Computed values

In₅NP₄ (I-4), neutral vacant In site (next to 1 N), vs. pure elements, 30 atoms/cell / DFT-LDA (remark: doubtful: it includes the strain energy of another functional's geometry) / formation enthalpy 3.34 eV
La₄PdAg₃ (Pmm2), neutral La self-interstitial, vs. pure elements, 32 atoms/cell / r2SCAN meta-GGA / formation enthalpy 1.49 eV
ordered Mg₀.₈Zn₀.₂Rh (P4/mmm), neutral vacant Mg site (8-fold site), vs. pure elements, 40 atoms/cell / MACE-MPA-0 (machine-learned potential) / formation enthalpy 3.16 eV
La₂Pd₄Ge₃As (P4mm), neutral vacant Pd site (next to 2 As and 2 Ge), vs. pure elements, 30 atoms/cell / HSE06 hybrid DFT (remark: doubtful: it includes the strain energy of another functional's geometry) / formation enthalpy 1.54 eV